{"compound": "amorphous In-Ga-Zn oxide (In:Ga:Zn = 5:1:3)", "system": "Zn atom (bonded to 5 O at 1.97 to 2.26 Å), defect-free, quenched sample 6", "method": "HSE06 on r2SCAN geometries", "remark": "such values missed their lab check; a learned potential made the glass", "C_Q (e²qQ/h) of ⁶⁷Zn [MHz]": 22.6}